Calculated properties

DFT (r2SCAN) run on B₄ScTa [Pmmm] finished: shear modulus G = 257 GPa, Young's modulus (Y) = 580 GPa
DFT (r2SCAN) run on GaMn₂NbTi [I4mm] finished: shear modulus G = 61 GPa, Young's modulus (Y) = 159 GPa
DFT (r2SCAN) run on theta-Al2O3 [C2/m] finished: shear modulus G = 113 GPa, Young's modulus (Y) = 287 GPa; vs experiment: Al2O3 (corundum, R-3c): Young's modulus 400 GPa (ceramic, sintered); Al2O3 (phase not stated): shear modulus 162 GPa (ceramic, high purity)
r2SCAN+rVV10 run on KFe2P2 [I4/mmm] finished: shear modulus G = 31.5 GPa, Young's modulus (Y) = 76 GPa